{"compound": "gaseous Te(vinyl)Cl", "system": "name: chloro(vinyl)tellurium", "method": "G0W0@ωB97X-D3(BJ)//ωB97X-D3(BJ)", "remark": "not checked against measurements", "IE of occupied level 8, numbered from the top with degenerate levels merged [eV]": 16.0, "IE of occupied level 9, numbered from the top with degenerate levels merged [eV]": 18.5, "IE of occupied level 10, numbered from the top with degenerate levels merged [eV]": 20.5, "IE of occupied level 11, numbered from the top with degenerate levels merged [eV]": 24.6, "IE of occupied level 12, numbered from the top with degenerate levels merged [eV]": 25.4}
{"compound": "Mg on the Sc sublattice at the Σ5 (310)[001] symmetric tilt GB of Cu3Au-type Al₃Sc", "system": "substituting for Sc 0.4 Å from the boundary plane, one solute atom per 1.06 nm²", "method": "r²SCAN", "remark": "not checked against measurements", "energy change on moving the solute from a substitutional site in bulk Al₃Sc to the segregation site [eV]": -0.99}
{"compound": "amorphous Ga-Zn-O with Ga:Zn = 1:5", "system": "Ga atom (bonded to 4 O at 1.82 to 1.89 Å) (the higher in coupling of 2 such), defect-free, quenched sample 7", "method": "r²SCAN", "remark": "such values missed their lab check; a learned potential made the glass", "⁷¹Ga QCC (C_Q) [MHz]": 12.9, "quadrupolar asymmetry": 0.79}
{"compound": "rhombohedral Bi₂Te₃", "system": "Br atom occupying a Te lattice site (Br_Te), on the 3a site with 6 Bi neighbours at a mean 3.27 Å", "method": "HSE", "remark": "this method missed its lab check", "upper limit of the stable charge-state range [e]": 1, "lower limit of the stable charge states [e]": 0.00}
{"compound": "antiparallel bilayer of boron phosphide in Ab Cb stacking", "system": "sites lettered from the bottom, anions in capitals", "method": "HSE06 on r2SCAN+rVV10 geometries", "remark": "not checked against measurements", "computed bandgap [eV]": 0.84}
{"compound": "a-InGaZnO (In:Ga:Zn = 3:1:1)", "system": "Zn atom (bonded to 4 O; 2.78 Å from the defect) at interstitial H (charge -1; as H on metal; nearest metals Zn at 1.7 Å, In at 1.8 Å, Zn at 2.8 Å, Ga at 3.1 Å and In at 3.2 Å)", "method": "LAK on r2SCAN geometries", "remark": "such values missed their lab check; a learned potential made the glass; usually not the lowest form at this charge", "nuclear quadrupole coupling constant C_Q of ⁶⁷Zn [MHz]": 34.6}
{"compound": "V_O near the SiO₂/4H-SiC interface, polar (0001) and (000-1) faces", "system": "3.5 Å into the amorphous SiO2 from interface 1, the Si face, (0001), of 4H-SiC against SiO2, total charge 0, reaction: Si-Si + HF → Si-F + H-Si", "method": "RPBE", "remark": "one path at one site in one model; only one step of a longer route, starting from an intermediate; not checked against measurements", "barrier for the forward reaction [eV]": 0.77, "reverse barrier [eV]": 2.87, "ΔE_rxn [eV]": -2.10}
{"compound": "product complex of the gas-phase ligand exchange Ta(N(CH3)2)5 + Si2H6 → TaH(N(CH3)2)4 + CH3N(CH3)SiH2SiH3", "system": "singlet", "method": "ωB97X-D3(BJ)", "r(Si–N) for the bond made in the reaction [angstrom]": 1.79, "Mayer bond order (MBO) of the Si–N bond created during the reaction": 0.91}
{"compound": "initially bare tetragonal SrTiO3(001), SrO-ended, after replacing 7.4 O per nm² by 2 F each", "system": "1.21 nm² cell", "method": "rev-vdW-DF2//r2SCAN+rVV10", "remark": "a rebuilt layer, which a real surface needn't reach", "ΔE_vac vs. the unmodified surface (referenced to the potential deep in the slab) [eV]": 2.72}
{"compound": "*Mo(NH₂)(HI)I₂ → *Mo(NH₂)I₂ + *HI on β-Mo₂N(001) (Mo/N-terminated)", "method": "r2SCAN+rVV10//rev-vdW-DF2", "remark": "the same calculation in rev-vdW-DF2 missed its lab check; close to its periodic image, so may depend on the cell's size", "forward activation barrier from the adsorbed reactant [eV]": 0.38}
{"compound": "otherwise bare anatase TiO₂(001) slab carrying 5.5 adsorbed HBr per nm²", "system": "1.28 nm² cell", "method": "r2SCAN+rVV10", "remark": "a rebuilt layer, which a real surface needn't reach; the starting surface has a lower form", "N_broken (back bonds, per cell)": 2}
{"compound": "α-quartz GeO₂", "space_group": "P3₁21", "system": "N-Al pair (N_O–Al_Ge), charge 0, spin 1, about C1 symmetry, nucleus: Al with 3 O at 1.70 to 1.71 Å and 1 N at 1.97 Å, part of the defect, 1.97 Å from the atom with the most spin", "method": "r2SCAN on HSE06 geometries", "remark": "the isotropic part lacks core polarization", "²⁷Al Fermi contact coupling A_iso [MHz]": -15.7, "²⁷Al anisotropic hyperfine constant b (A∥ = a + 2b) [MHz]": 1.03}
{"compound": "gaseous RuH(CH3O)Cl2(CO)2", "method": "PBE0-D3(BJ)//ωB97X-D3(BJ)", "singlet–triplet energy difference (triplet minus singlet) [kJ mol⁻¹]": 23.4}
{"compound": "NiSi", "space_group": "Pnma", "system": "one added atom of silicon, having taken the site of one Ni, which it pushed off", "method": "RPBE + dilute-defect thermodynamics", "remark": "not checked against measurements", "effective defect formation energy in the stoichiometric compound at low temperature [eV]": 2.71}
{"compound": "amorphous Ga-Zn oxide (Ga:Zn = 2:1)", "system": "O atom (neighbours Ga at 1.80 Å (which has 4 O), Zn at 1.92 Å (4 O), Zn at 1.93 Å (5 O)), defect-free, quenched sample 2, 1 eV broadening, energy scale calibrated to ZnO's measured peak", "method": "LAK with a full core hole on r2SCAN geometries", "remark": "such values missed their lab check; a learned potential made the glass", "O K-edge absorption onset at a cross section of 0.25 Mb [eV]": 532.06, "absorption-weighted mean photon energy ⟨E⟩ at the O K edge from 528 to 548 eV [eV]": 538.52, "1st peak energy in O K-XANES (of 2 peaks) [eV]": 537.2, "photon energy of O K-edge absorption peak 2 of 2 [eV]": 546.5}
{"compound": "amorphous In-Ga oxide (In:Ga = 3:1)", "system": "O atom (bonded to 2 In and 1 Ga at 1.78 to 2.18 Å), defect-free, quenched sample 6", "method": "r²SCAN", "remark": "such values missed their lab check; a learned potential made the glass", "NQCC C_Q for ¹⁷O [MHz]": 5.91, "quadrupolar asymmetry": 0.21}